Computed values

We ran PBE on ZrTi5 in P-6m2 ([11-20] axis strained uniaxially by +3%) and found that its near-Fermi-level density of states (DOS, window half-width ≈ 0.2 eV) is 1.090 states/eV per atom.
When FeCoNi in P3m1 ([0001] axis strained uniaxially by -3%) is calculated with PBEsol, the near-Fermi-level density of states (DOS, window half-width ≈ 0.2 eV) is 1.313 states/eV per atom, the average band velocity magnitude at EF is 2.321 10⁵ m/s, the DOS spin polarization near EF is -59.00 %, the maximum spin magnetic moment on a single atom is 2.327 Bohr magnetons, the E_strain is 10.71 meV/atom and the uniaxial tensile stress (negative in compression) is -10.13 GPa.
We ran PBE on an ultrathin sheet of CdGeSe3 and found that its near-Fermi-level density of states (DOS, window half-width ≈ 0.2 eV) is 0.432 states/eV per atom.
When Pb2FeNbO6 in P4/mmm is calculated with PBE, the near-Fermi-level density of states (DOS, window half-width ≈ 0.2 eV) is 0.268 states/eV per atom, the DOS spin polarization near EF is -48.62 % and the maximum spin magnetic moment on a single atom is 3.479 Bohr magnetons. Experiment gives PbFe0.5Nb0.5O3 (alloy, rhombohedral perovskite, R3) an ordered moment of 0.8 μB (polycrystal, for Fe, 77 K, neutron diffraction).
When Pt5Ni3 in Cmm2 (+2% biaxial strain parallel to (100), zero out-of-plane strain) is calculated with PBE, the near-Fermi-level density of states (DOS, window half-width ≈ 0.2 eV) is 1.633 states/eV per atom, the DOS spin polarization near EF is -54.77 %, the maximum spin magnetic moment on a single atom is 0.897 Bohr magnetons, the E_strain is 16.46 meV/atom and the average in-plane stress (tensile positive) is 8.949 GPa.
We ran SCAN on TiIrO4 in I-4m2 and found that its near-Fermi-level density of states (DOS, window half-width ≈ 0.2 eV) is 0.567 states/eV per atom.
We ran rev-vdW-DF2 on TiReSe3Te in P3m1 (6 GPa) and found that its near-Fermi-level density of states (DOS, window half-width ≈ 0.2 eV) is 0.880 states/eV per atom.
We ran PBEsol on fcc Fe (remark: not the ground state) and found that its near-Fermi-level density of states (DOS, window half-width ≈ 0.2 eV) is 1.776 states/eV per atom, its average band velocity magnitude at EF is 3.483 10⁵ m/s and its maximum spin magnetic moment on a single atom is 0.000 Bohr magnetons. In experiments on it, the ordered moment is 0.7 μB (fcc, for Fe, metastable fcc phase).